WCrSi4 in Cmmm by LDA → formation enthalpy -0.41 eV atom⁻¹
ZrCl3 in P6_3/mcm, neutral V_Zr defect, 24-atom supercell, Cl-rich conditions by rev-vdW-DF2 → formation energy -6.52 eV
ZrNbC2 in R-3m, Ti_Nb defect, on 1 of 7 sublattice sites by vdW-DF-cx (remark: doubtful: it includes the strain energy of another functional's geometry) → substitution energy -0.43 eV
MoSeTe in Pnma, two-dimensional crystal, 2-layer by PBE+D3(BJ) (remark: doubtful) → electronic density of states near the Fermi level (within about 0.2 eV) 0.230 states/eV per atom